DFT results

| crystal | space group | system | method | remark | electron affinity [eV] | experiment |
|---|---|---|---|---|---|---|
| δ-GaSe | P63mc | 2D sheet, thickness of 2 layers | vdW-DF2 | - | 4.18 | GaSe (phase not stated): electron affinity = 3.35 eV |
| MgPbO2 | P4/nmm | (100) surface, 6.0 Å film | PBE+D3(BJ) | - | 3.01 | - |
| M'-YTaO4 (010) | P2/c | 10.8 Å thick layer | PBEsol | - | 3.49 | - |
| double perovskite LiLa2TaO6 (010) | - | 11.5 Å thick layer | HSE06@PBE | - | 1.54 | - |
| YNbO4 | P2/c | (001) surface, 10.5 Å film | PBEsol | - | 3.72 | - |
| ordered Ba0.5Sr0.5F2 (11-20) | R-3m | 4.3 Å thick layer | HSE06@PBE | - | 0.96 | - |
| ordered AlSe0.5S0.5 (100) | Pmn21 | 5.6 Å thick layer | r2SCAN | - | 4.32 | - |
| BiSbTe3 | - | 2D sheet | HSE06@PBE | - | 4.23 | - |
| MgCdZn3S5 | R3m | (11-20) surface, 5.8 Å film | PBEsol | - | 3.60 | - |
| ordered In0.8Al0.2P0.4As0.6 (11-20) | R3m | 4.2 Å thick layer | PBE+D3(BJ) | - | 3.37 | - |
| Ga3AlN3P (010) | Cm | 8.3 Å thick layer | r2SCAN+rVV10 | - | 3.66 | - |
| OsSe2 | - | (001) surface slab, approximately 9 Å thick, with Te on the outermost Se sites | HSE06 | - | 4.24 | - |
| wurtzite SnC (11-20) | - | 3.5 Å slab, dangling bonds saturated with H | PBEsol | - | 1.65 | - |
| SnGeN2 | Ima2 | (010) surface, 11.7 Å film | WC | - | 3.89 | - |
| CaBe2CS | P3m1 | (11-20) surface, 6.9 Å film | PBE | - | 1.54 | - |
| ordered Mg0.5Cd0.5Te (110) | I-42d | 4.6 Å thick layer | PBEsol | - | 3.29 | - |
| Cs2ZrI6 (111) | Fm-3m | 6.7 Å thick layer | HSE06@PBE | - | 3.05 | - |
| 2H-WTe2 | - | 2D sheet, thickness of 2 layers | rev-vdW-DF2 | - | 3.85 | - |
| zinc-blende CuCl (110) | - | 11.2 Å thick layer | HSE06 | - | 3.51 | - |
| ordered In0.5Al0.5Se | - | 2D sheet | PBE | doubtful | 3.66 | - |
| TiO2 | P6222 | (10-11) surface, 7.8 Å film | PBE | - | 4.54 | TiO2 (phase not stated): electron affinity = 4.2 eV (approximate, solar cell photoanode) |
| Ga2AlPAs2 | I-4m2 | (100) surface, 7.9 Å film | PW91 | - | 4.15 | - |
| ordered Hf0.5Zr0.5O2 (001) | P21 | 5.3 Å thick layer | PBE | - | 1.73 | - |
| SnHfO4 | I41md | (110) surface, 7.3 Å film | LDA | - | 5.77 | - |